AlP in F-43m, perfect 60° dislocation, Burgers vector 1/2⟨110⟩, line along ⟨110⟩, glide plane (111), core structure: shuffle set, with a fivefold column, dipole array with cores 18 Å apart; r²SCAN (remark: not checked against measurements); shortest Al–P bond in the Al dislocation core 2.30 angstrom; d_max(Al–P) at the Al core 2.65 angstrom